Simulation summary

rev-vdW-DF2 predicts that an ordered monolayer of the phosphonic acid C8H19O3P (R-PO(OH)2 → RPO3* + H2, R = octyl) on (110) face of bare tungsten (3.54 molecules per nm², 1 per cell) (remark: this kind of calculation missed its lab check; such tilts were far too large) has a cant angle of the chains from the surface normal of 50 deg.
rev-vdW-DF2 gives an ordered monolayer of the sulfonic acid C4H10O3S (R-SO3H → RSO3* + ½ H2, R = butyl) on (0001) face of bare ruthenium (3.17 molecules per nm², 1 per cell) (remark: this kind of calculation missed its lab check; such tilts were far too large) a cant angle of the chains from the surface normal of 77 deg.
rev-vdW-DF2 predicts that an ordered monolayer of the alkyne C10H18 (R-C≡CH → RCC* + ½ H2, R = octyl) on (111) face of bare copper (3.64 molecules per nm², 1 per cell) (remark: this kind of calculation missed its lab check; such tilts were far too large) has a cant angle of the chains from the surface normal of 54 deg.
rev-vdW-DF2 predicts that an ordered monolayer of the phosphonic acid C10H6F17O3P (R-PO(OH)2 → RPO3* + H2, R = 1H,1H,2H,2H-perfluorodecyl) on (110) face of bare molybdenum (3.58 molecules per nm², 1 per cell) (remark: this kind of calculation missed its lab check; such tilts were far too large) has a cant angle of the chains from the surface normal of 13 deg.
rev-vdW-DF2 gives an ordered monolayer of the carboxylic acid C5H10O2 (R-COOH → RCOO* + H*, R = butyl, H* on a surface anion) on bare α-Al2O3(0001) (2.56 molecules per nm², 1 per cell) (remark: this kind of calculation missed its lab check; such tilts were far too large) a cant angle of the chains from the surface normal of 113 deg.
rev-vdW-DF2 predicts that an ordered monolayer of the thiol C10H5F17S (R-SH → RS* + ½ H2, R = 1H,1H,2H,2H-perfluorodecyl) on (111) face of bare gold (2.75 molecules per nm², 1 per cell) (remark: this kind of calculation missed its lab check; without the metal adatoms that real thiolates bind; such tilts were far too large; without the herringbone reconstruction) has a cant angle of the chains from the surface normal of 50 deg.
rev-vdW-DF2 predicts that an ordered monolayer of the thiol C10H5F17S (R-SH → RS* + H*, R = 1H,1H,2H,2H-perfluorodecyl, H* on a surface anion) on clean monoclinic HfO2(001) (3.79 molecules per nm², 1 per cell) (remark: this kind of calculation missed its lab check; such tilts were far too large) has a cant angle of the chains from the surface normal of 21 deg.
rev-vdW-DF2 predicts that an ordered monolayer of the amine C12H27N (R-NH2 → RNH2*, R = dodecyl) on (0001) face of bare cobalt (3.81 molecules per nm², 1 per cell) (remark: this kind of calculation missed its lab check; such tilts were far too large) has a cant angle of the chains from the surface normal of 52 deg.
rev-vdW-DF2 gives an ordered monolayer of the sulfonic acid C12H26O3S (R-SO3H → RSO3* + H*, R = dodecyl, H* on a surface anion) on bare monoclinic WO3(001) (1.84 molecules per nm², 1 per cell) (remark: this kind of calculation missed its lab check; such tilts were far too large; protons moved, so the layer isn't quite the equation's product) a cant angle of the chains from the surface normal of 70 deg.
rev-vdW-DF2 predicts that an ordered monolayer of the amine C12H27N (R-NH2 → RNH2*, R = dodecyl) on bare anatase TiO2(101) (2.58 molecules per nm², 1 per cell) (remark: this kind of calculation missed its lab check; such tilts were far too large) has a cant angle of the chains from the surface normal of 63 deg.